Simulation summary

With DFT (r2SCAN), we obtain for monoclinic AlGaIn2As4 (space group Cm) (on the lattice of In2GaAlSb4) a mean distance to the nearest neighbour of 2.687 Å and a mean distance from the As site to its 4 nearest neighbours of 2.753 Å. Calculations on CsRbCd2P2 (space group P4mm) (on the lattice of CsRbCd2As2) with DFT (r2SCAN) yield a mean distance to the nearest neighbour of 3.038 Å and a mean distance from the P site to its 4 nearest neighbours of 2.767 Å. With r2SCAN+rVV10, we obtain for tetradymite (Bi2Te2S) (+1.2% shear strain between [11-20] and [0001]) a mean distance to the nearest neighbour of 3.013 Å, a shortest distance from Te to its first shell of neighbours of 3.030 Å and a longest distance from Te to its first shell of neighbours of 3.033 Å. Calculations on orthorhombic Ir4SrBaGe4 (space group Cmmm) (on the lattice of SrCaIr4Ge4) with DFT (PBEsol) yield a mean distance to the nearest neighbour of 2.597 Å and a mean distance from the Ba site to its 16 nearest neighbours of 3.292 Å. With DFT (r2SCAN), we obtain for rhombohedral Cd4MgSSe4 (space group R3m) (on the lattice of MgZn4SSe4) a mean distance to the nearest neighbour of 2.435 Å and a mean distance from the Cd site to its 4 nearest neighbours of 2.469 Å. With DFT (r2SCAN), we obtain for CoCuIn3 (space group P3m1) (+3% biaxial strain in the (11-20) plane, other dimensions held) a mean distance to the nearest neighbour of 2.671 Å, a shortest distance from Cu to its first shell of neighbours of 2.699 Å and a longest distance from Cu to its first shell of neighbours of 3.066 Å. With DFT (r2SCAN), we obtain for monoclinic In4N2PAs (space group Pm) (+4.5% shear strain between [010] and [001]) a mean distance to the nearest neighbour of 2.276 Å, a shortest distance from In to its first shell of neighbours of 2.166 Å and a longest distance from In to its first shell of neighbours of 2.574 Å. Calculations on Ba2SrH3O3Br3 (space group R3) (+2% uniaxial strain along [11-20], other dimensions held) with DFT (r2SCAN) yield a mean distance to the nearest neighbour of 1.846 Å, a shortest distance from O to its first shell of neighbours of 0.967 Å and a longest distance from O to its first shell of neighbours of 0.967 Å.